DFT results

According to r²SCAN+rVV10, a Co atom (in CHCoO2; bonded to 2 O and C, and to 2 O of the surface) of the adsorbed product of the step O-Co(C5H5)* + HCOOH → O-Co(O2CH)* + CpH (earlier: CoCp2 binds at O-H and loses Cp as CpH) on OH-terminated α-cristobalite SiO2(101) bearing 4.9 single Si–OH groups per square nanometer (coverage 0.61 × 10¹⁴ cm⁻²) (remark: the product may have lower forms) has a Co-O bond length (min) of 2.05 Å, a d_max(Co–O) of 2.06 Å, a Co–C bond length of 2.37 Å, a closest Co–O contact distance to the surface of 1.83 Å, a longest Co–O(surf) bond length of 2.06 Å and a vertical offset Δz from the highest non-H atom of the pre-adsorption surface of 0.7 Å.